Simulation summary

Compound	Symmetry	Theory	Highest Γ-point phonon frequency of the simulation cell [1/cm]	Energy relative to the composition-weighted average of GeSi$_2$ and SnSi$_2$ in their C2/m forms [meV atom⁻¹]
Ge1 Si8 Sn3	P1, no. 1	DFT (PBEsol)	497.6	7.456